EAM (force field) gives the (110) face of Ni4PdFe (No. 12) (film thickness 6.4 Å) a surface energy γ of 1.9 J/m^2.